| crystal | system | functional | remark | ⁶⁷Zn C_Q [MHz] |
|---|---|---|---|---|
| amorphous InGaZnO4 (cooled at 3 K/ps) | Zn atom (bonded to 4 O; 3.43 Å from the defect) at an O vacancy holding two H (charge 0; as two H on metals; the missing O was bonded to 3 In and 1 Zn; nearest metals Zn at 1.9 Å, In at 2.2 Å, In at 2.2 Å, In at 2.3 Å and Ga at 3.1 Å) | HSE06 on r²SCAN geometries | such values missed their lab check; a learned potential made the glass | 41.6 |